Simulation summary

alpha-quartz SiO$_{2}$, substitutional S impurity at the O site (SO), charge +1, C1 symmetry, atom: the defect's S, with 2 Si as neighbours
functional: r²SCAN
angle between two S–Si bonds at the central sulfur atom: 113 degrees